## AgP<sub>2</sub>BiSe<sub>6</sub> [R-3], 2D sheet, 1 layer thick
r2SCAN+D3(BJ) results
cleaving energy: 0.29 J m-2

## α-SnSe, 2D sheet, 1 layer thick
rev-vdW-DF2 results
remark: doubtful
cleaving energy: 0.49 J m-2